Calculated properties

When the reaction C4H9S* + H* → BuSH at a full inhibitor layer of butanethiol (bound by BuSH + OH* → C4H9S* + H2O; 3.8 per nm²) on hydroxylated m-HfO2(-111) (2.3 terminal OH/nm², 2.3 bridging OH/nm²) (1.31 nm² cell) is calculated with ωB97M-V//r2SCAN+rVV10 (remark: r2SCAN+rVV10 missed its lab check on layers' densities and losses), the reaction energy (to the adsorbed products) is 0.67 eV, the reaction energy (to the separated products) is 2.07 eV and the desorption energy of the gaseous product is 1.40 eV.
When the reaction [C2H5S]* + Mo(CO)6 → [C2H5S]Mo(CO)5* + CO at a full inhibitor layer of ethanethiol (bound by EtSH → C2H5S* + ½ H2; 5.0 per nm²) on bare TiN(100) surface (1.78 nm² cell) is calculated with r2SCAN+rVV10 (remark: not checked against measurements; other bonds change too), the reaction energy (from the separated reactants to the adsorbed products) is 0.48 eV and the reaction energy (from the separated reactants to the separated products) is 0.50 eV.